Within r2SCAN, Mo5Nb3 (C2, monoclinic) is found to have an average of the 14 shortest interatomic distances from the Nb site of 2.959 Å.